Calculated properties

| Formula | System | Method | Remark | E_th (thermochemical, 0 K) [eV] |
|---|---|---|---|---|
| gas-phase ion-pair dissociation e⁻ + AlH2(CF3) → AlH(CF3)⁺ (rearranged) + H⁻ + e⁻ | - | PBE0-D3(BJ)//ωB97X-D3(BJ) | not checked against measurements | 9.17 |
| the gas-phase ion-pair formation e⁻ + ReO(NH2) → ReO⁺ + NH2⁻ + e⁻ | - | ωB97M-V//ωB97X-D3(BJ) | not checked against measurements; a ground state's spin is unsure | 12.16 |
| gas-phase ion-pair formation e⁻ + SnMe3(dmae) → SnMe2(dmae)⁺ + CH3⁻ + e⁻ | dmae: 2-dimethylaminoethoxo | B2GP-PLYP-D3(BJ)//ωB97X-D3(BJ) | not checked against measurements | 7.64 |
| reaction ZrFCl(g) + e⁻ → ZrF(g) + Cl⁻(g) | - | PBE0-D3(BJ)//ωB97X-D3(BJ) | not checked against measurements; a ground state's spin is unsure | 1.87 |
| reaction MoOF(g) + e⁻ → MoO(g) + F⁻(g) | - | PBE0-D3(BJ)//ωB97X-D3(BJ) | not checked against measurements | 2.63 |
| the gas-phase dissociative electron attachment e⁻ + SnCl(OH)3 → SnCl(OH)2⁻ + OH | - | PBE0-D3(BJ)//ωB97X-D3(BJ) | not checked against measurements | 0.21 |
| gas-phase dissociative electron attachment e⁻ + Ta(NMe2)5 → Ta(NMe2)4⁻ + NMe2 | - | r²SCAN-D4//ωB97X-D3(BJ) | not checked against measurements | 3.11 |
| gas-phase dissociative ionization e⁻ + BMe2(SiCl3) → BMe(SiCl3)⁺ + CH3 + 2 e⁻ | - | ωB97M-V//ωB97X-D3(BJ) | not checked against measurements | 11.29 |
| gas-phase DI process e⁻ + CF3CHFCHF2 → 2e⁻ + CHF2CHF⁺ + CF3 | parent molecule: 1,1,1,2,3,3-hexafluoropropane | CCSD(T)//ωB97X-D3(BJ) | - | 13.34 |
| gas-phase ion-pair formation e⁻ + ZnEt(OEt) → ZnEt⁺ + OEt⁻ + e⁻ | - | B2GP-PLYP-D3(BJ)//ωB97X-D3(BJ) | not checked against measurements | 9.01 |
| gas-phase DEA channel SiCl3(NSi2H6) + e⁻ → SiCl3⁻ + NSi2H6 | - | PBE0-D3(BJ)//ωB97X-D3(BJ) | not checked against measurements | 1.95 |
| gas-phase ion-pair formation e⁻ + Zr(OMe)4(CO) → Zr(OMe)4⁻ + CO⁺ + e⁻ | - | B2GP-PLYP-D3(BJ)//ωB97X-D3(BJ) | not checked against measurements | 14.75 |